Calculated properties

Q: What does r²SCAN+rVV10 give for a (10-10) slab of Cs2SrMnBr6 (P-3m1, no. 164) (slab thickness = 13.3 Å)?
A: The E_surf is 0.15 J m-2.

Q: What does r²SCAN give for a (100) slab of Cu8Al3 (C2/m, no. 12) (slab thickness = 8.0 Å)?
A: The E_surf is 1.90 J m-2.

Q: What does r²SCAN give for a (110) slab of V2Ru2Ga (Cmcm, no. 63) (slab thickness = 5.9 Å)?
A: The E_surf is 2.81 J m-2.

Task: estimate the PBEsol result for a (11-20) slab of CsBiSTe (R3m, no. 160) (slab thickness = 8.7 Å).
Answer: E_surf 0.25 J m-2

Task: estimate the HISS result for a (100) slab of Fe5Ir (Cmmm, no. 65) (slab thickness = 8.1 Å) (remark: doubtful: it includes the strain energy of another functional's geometry).
Answer: E_surf 2.07 J m-2

Q: What does r²SCAN+SOC give for a (11-20) slab of BaRh2Zn (R-3m, no. 166) (slab thickness = 8.8 Å)?
A: The E_surf is 1.14 J m-2.

Q: What does rigid-ion Morse (force field) give for a (101) slab of rutile SnO2 (P4_2/mnm, no. 136) (slab thickness = 10.7 Å)?
A: The E_surf is 2.02 J m-2.

Task: estimate the PET-OMat-S (machine-learned potential) result for the (11-20) surface of Ba4Rh2AuZn (P-6m2) (4.5 Å film).
Answer: E_surf 0.38 J m-2